{"formula": "ScInTe₃", "sg": "Cmc2₁, no. 36", "case": "-1.5% axial strain in the [100] direction", "xc": "MACE-MPA-0+D3(BJ) (machine-learned potential)", "energy relative to the unstrained cell [meV/atom]": 1.015, "uniaxial stress, positive in tension [GPa]": -0.676}
{"formula": "AgAlS₂", "sg": "P3m1, no. 156", "case": "-1% axial strain in the [112̄0] direction", "xc": "B3PW91", "computed smallest direct gap [eV]": 3.182, "measured": "unstrained AgAlS2 (chalcopyrite, I-42d): band gap = 3.13 eV"}
{"formula": "SrIrNiBiSb", "sg": "P4/nmm, no. 129", "xc": "SCAN", "density of states within about 0.2 eV of the Fermi level [states/eV per atom]": 0.690}
{"formula": "ZrAl2", "sg": "I41/amd", "xc": "PBEsol", "formation energy [eV per atom]": -0.5, "measured": "ZrAl2 (P63/mmc): formation enthalpy = -40.8 kcal/mol (298 K)"}
{"formula": "Mo4Co3Pt3", "sg": "P3m1", "xc": "EAM (force field)", "volume [Å³ per atom]": 14}
{"formula": "RuNb₃C₂N₂", "sg": "P3m1, no. 156", "case": "using the TaNb₃C₂N₂ cell parameters", "xc": "PBEsol", "density of states within about 0.2 eV of the Fermi level [states/eV per atom]": 0.450}
{"formula": "MnFePtNi", "sg": "Imm2, no. 44", "xc": "PBEsol", "transverse speed of sound in a polycrystal [km/s]": 2.826, "elastic Debye temperature [K]": 408.0}
{"formula": "KReBr₆", "sg": "R3̄, no. 148", "xc": "PET-OMat-S (machine-learned potential)", "elastic constant C44 [GPa]": 3.30, "Poisson's ratio (Hill average)": 0.331, "longitudinal speed of sound in a polycrystal [km/s]": 1.664, "transverse speed of sound in a polycrystal [km/s]": 0.837, "elastic Debye temperature [K]": 84.60}
{"formula": "Ba₂NbO₄", "sg": "I4/mmm, no. 139", "xc": "LDA", "formation energy [eV per atom]": -3.4}
{"formula": "Rb2Al2BiAsH2", "sg": "Pm", "xc": "r²SCAN", "computed smallest direct gap [eV]": 1.641}
{"formula": "MnPt₇", "sg": "Cmmm, no. 65", "case": "(001) in-plane biaxial strain of +1.5%", "xc": "PBEsol", "magnetic moment [μB per atom]": 0.5}
{"formula": "MoMn3Pd12", "sg": "P4/mmm", "case": "at 3 GPa", "xc": "PBEsol", "magnetic moment [μB per atom]": 0.8}
{"formula": "In2TeS", "sg": "Ima2", "case": "-1.2% biaxial strain in the (001) plane", "xc": "rev-vdW-DF2", "volume [Å³ per atom]": 29}
{"formula": "Mn2Co3PtNi2", "sg": "Pmm2", "xc": "HSE06", "remark": "doubtful: it relaxed to a cell whose proportions differ from the given one's by over 8%", "formation energy [eV per atom]": -0.3}
{"formula": "Ag3NO3Se", "sg": "R3c", "case": "+1% uniaxial strain along [1-100]", "xc": "M06-SX", "computed band gap [eV]": 2.2}
{"formula": "K₂ZnH₄", "sg": "I4/mmm, no. 139", "xc": "LDA", "computed band gap [eV]": 1.0}
{"formula": "SnZrSe₂Te₂", "sg": "C2/m, no. 12", "xc": "rVV10", "mean distance from the Sn site to its 6 nearest neighbours [Å]": 2.992}
{"formula": "Ta₅Pd₂", "sg": "I4/mmm, no. 139", "case": "+1.2% axial strain in the [100] direction", "xc": "r²SCAN", "volume [Å³ per atom]": 17}
{"formula": "KTlZn₂Bi₂", "sg": "P3̄m1, no. 164", "xc": "SevenNet-l3i5 (machine-learned potential)", "formation energy [eV per atom]": -0.1}
{"formula": "La6HfSc2", "sg": "C2/m", "xc": "r²SCAN", "density of states within about 0.4 eV of the Fermi level [states/eV per atom]": 1.245}
{"formula": "Mg₂PtPd₃", "sg": "Cmmm, no. 65", "case": "+2.25% (001) biaxial strain, out-of-plane dimension fixed", "xc": "mBEEF", "density of states within about 0.2 eV of the Fermi level [states/eV per atom]": 0.447}
{"formula": "Ca2LaIn9", "sg": "I4/mmm", "case": "I4/mmm order with 56% unlike pairs", "xc": "PBEsol", "density of states within about 0.4 eV of the Fermi level [states/eV per atom]": 0.501, "energy relative to the P4/mmm order [meV/atom]": 2.998}
{"formula": "In₂Al₄N₅As", "sg": "P3m1, no. 156", "xc": "vdW-DF3-opt2", "formation energy [eV per atom]": -0.7}
{"formula": "TiRu₃Al₅", "sg": "Imm2, no. 44", "case": "P = 10 GPa", "xc": "PBEsol", "computed band gap [eV]": 0.0}
{"formula": "Sc₅Sb", "sg": "Cmmm, no. 65", "case": "using the Ti₅Sb cell parameters", "xc": "optB88-vdW", "density of states within about 0.2 eV of the Fermi level [states/eV per atom]": 1.332}
{"formula": "MnP-type PdSn", "case": "+1.5% axial strain in the [100] direction", "xc": "rSCAN", "density of states within about 0.2 eV of the Fermi level [states/eV per atom]": 0.232}
{"formula": "Cd3SSe2", "sg": "P3m1", "xc": "LDA", "electron effective mass [electron masses]": 0.06}
{"formula": "ordered GeS₀.₂Se₀.₄Te₀.₄", "sg": "R3̄m, no. 166", "case": "P = 1 GPa", "xc": "r²SCAN", "change in volume [%]": -1.618}
{"formula": "RbKNaAs", "sg": "P6₃mc, no. 186", "xc": "r²SCAN", "bulk modulus [GPa]": 16}
{"formula": "AgPS", "sg": "Pnma, no. 62", "xc": "HSE06", "lattice constant a [Å]": 12.01, "lattice constant b [Å]": 3.538, "lattice constant c [Å]": 5.912, "density [g/cm³]": 4.521, "mean distance to the nearest neighbour [Å]": 2.186, "shortest distance from P to its first shell of neighbours [Å]": 2.057}
{"formula": "MgFe₂O₄", "sg": "Fd3̄m, no. 227", "xc": "HSE06", "remark": "not the ground state; doubtful", "computed band gap [eV]": 2.4}
{"formula": "Cs₂AuBi", "sg": "Cmcm, no. 63", "xc": "HSE06", "remark": "doubtful: it includes the strain energy of another functional's geometry", "formation energy [eV per atom]": -0.5}